{"compound": "cubic MgScCuSn", "space_group": "F-43m, no. 216", "method": "DFT (r2SCAN)", "phonon-limited resistivity at 300 K [μΩ cm]": 33.5}
{"compound": "triclinic CuAgGa2S2Se2", "space_group": "P1, no. 1", "method": "MACE-MPA-0 (machine-learned potential)", "energy of formation [eV/atom]": -0.50}
{"compound": "rhombohedral Sn2SiGe2", "space_group": "R3m, no. 160", "system": "external pressure of 6 GPa", "method": "vdW-DF3-opt1", "density of states within about 0.2 eV of the Fermi level [states/eV per atom]": 0.120}
{"compound": "tetragonal Mg2PbSiSb4", "space_group": "I-4, no. 82", "system": "biaxial ε∥ = +1.6%, (001) plane", "method": "DFT (r2SCAN)", "lowest optical phonon at the zone centre (negative if imaginary) [cm⁻¹]": 44.29}
{"compound": "monoclinic Ir4Cd4AlB", "space_group": "C2/m, no. 12", "method": "BEEF-vdW", "volume [Å³/atom]": 17.3}
{"compound": "Pb2CdS2Se", "space_group": "Cm", "system": "+2% biaxial strain in the (001) plane", "method": "LC-ωPBE+SOC", "calculated band gap [eV]": 4.85}
{"compound": "tetragonal Cs2RhClBr5", "space_group": "I4mm, no. 107", "method": "AM05", "net moment [μB/atom]": 0.12}
{"compound": "cubic Li2CdIn", "space_group": "F-43m, no. 216", "method": "rSCAN", "energy of formation [eV/atom]": -0.34}
{"compound": "orthorhombic TiMoGe2Si2", "space_group": "Amm2, no. 38", "system": "+2% [001] uniaxial strain", "method": "DFT (PBEsol)", "remark": "without LO-TO splitting", "top optical phonon [cm-1]": 337}
{"compound": "tetragonal ZrAuAg", "space_group": "I4mm, no. 107", "method": "mBEEF", "volume [Å³/atom]": 18.5}
{"compound": "monoclinic Mg2CdN2", "space_group": "C2/m, no. 12", "method": "SevenNet-l3i5 (machine-learned potential)", "lowest optical phonon at the zone centre (negative if imaginary) [cm⁻¹]": 53.91}
{"compound": "monoclinic BeMg3SeTeS2", "space_group": "Cm, no. 8", "system": "+0.8% [010] uniaxial strain", "method": "mTASK", "calculated band gap [eV]": 5.15}